Computed values

With r²SCAN, we obtain for Gd$_{2}$CoAl$_{4}$Ge$_{2}$ (space group I4/mmm) a net spin moment of 0.00 μB per atom. Calculations on Ca2AuP (space group R-3m) with r2SCAN+rVV10 yield a net spin moment of 0.00 μB per atom. Calculations on Zn$_{2}$Ta$_{2}$O$_{7}$ (space group C2/m) with r2SCANh yield a net spin moment of 0.00 μB per atom. With r²SCAN, we obtain for hausmannite (Mn$_{3}$O$_{4}$) a net spin moment of 0.00 μB per atom. Experiment gives it a saturation moment per atom of 0.264 μB (body-centred tetragonal, 0 K). Calculations on HfNbB$_{2}$ (space group Amm2) with LDA yield a net spin moment of 0.00 μB per atom. Calculations on LuRh (space group Pm-3m) with r²SCAN yield a net spin moment of 0.00 μB per atom. With HSE06, we obtain for Bi8In3Nb4AsO28 (space group P2/m) a net spin moment of 0.00 μB per atom. Calculations on stibioclaudetite (SbAsO$_{3}$) with r2SCAN+D4 yield a net spin moment of 0.00 μB per atom.